O vacancy near the amorphous Al2O3/amorphous In3GaZn2O8 interface, 1.4 Å into the amorphous Al2O3 from interface 2, total charge +2, reaction: H in the O vacancy + H on a nearby anion → the vacancy + H2 | r2SCAN + transition-state theory with a kT/h prefactor (remark: one path at one site in one model; the products have a lower arrangement; not checked against measurements) | log10 of the zero-point-corrected reverse rate per second (at 125 °C) 7.1 | log10 of the zero-point-corrected reverse rate per second (at 400 °C) 9.7
gas-phase reaction Ru(cyclo[CHCHCHCHN])(EtCp) + C6H5OH → Ru(OC6H5)(EtCp) + cyclo[CHCHCHCHNH], second reactant: a molecular model of a phenolic hydroxyl; surface modeled: an oxidised carbon mask, or a resist | transition-state theory with Eckart tunneling on ωB97M-V//ωB97X-D3(BJ) (remark: not checked against measurements) | log10 of the rate constant in cm³ molecule⁻¹ s⁻¹ (100 °C, high-pressure limit) -28.7 | log10 of the rate constant in cm³ molecule⁻¹ s⁻¹ (200 °C, high-pressure limit) -26.0 | log10 of the rate constant in cm³ molecule⁻¹ s⁻¹ (300 °C, high-pressure limit) -24.2 | log10 of the rate constant in cm³ molecule⁻¹ s⁻¹ (400 °C, high-pressure limit) -22.9
acidic Hf–N hydrolysis of Hf(OH)3-NH2 (oxidized Hf nitride surface cluster) with H3O⁺(aq), 1 M etchant, +3 explicit H2O, hydrolytic cleavage | PBE0-D3(BJ)/SMD//B3LYP-D4 (remark: this method missed its lab check; includes the metal's uptake of water; the metal may hold too few waters) | Gibbs energy of the reactant complex relative to the separated reactants (25 °C) -127.6 kJ/mol | Gibbs energy of the transition state relative to the separated reactants (Hf-N breaks, 25 °C) -80.5 kJ/mol | Gibbs energy of the product complex relative to the separated reactants (25 °C) -127.7 kJ/mol
formation of the SiH2F⁺/F⁻ ion pair in electron collisions with free SiH2F2 molecules | r2SCAN-D4//ωB97X-D3(BJ) (remark: not checked against measurements) | thermochemical threshold energy at 0 K 11.62 eV